We ran DFT (PBEsol) on MgLa$_{2}$CoO$_{6}$ [R$\bar{3}$, No. 148] (+1.6% uniaxial strain along [0001], other dimensions held) and found that its net magnetic moment is 0.10 μB per atom. We ran mBEEF on MnRu$_{2}$PtNi$_{4}$ [P4/mmm, No. 123] (remark: doubtful) and found that its net magnetic moment is 0.12 μB per atom.